DFT results

formula; symmetry; system; method; result
Pb2MnCuO4; P4/mmm; -; vdW-DF-C09; largest spin moment on one atom 3.371 μB
ordered BaZr0.5Ti0.5O3; #99; (110)-plane biaxial strain: -3%; PBEsol; volume 13.1 Å³ per atom
Sn2BiTaO6; #25; -; rVV10; volume 17.0 Å³ per atom
RuSi; Fm-3m; -; PBE; volume 14.6 Å³ per atom